Simulation summary

| Compound | Space group | Functional | E$_f$ [eV atom⁻¹] |
|---|---|---|---|
| Au$_2$HgGeS$_3$Se | Cm | PBEsol | -0.1 |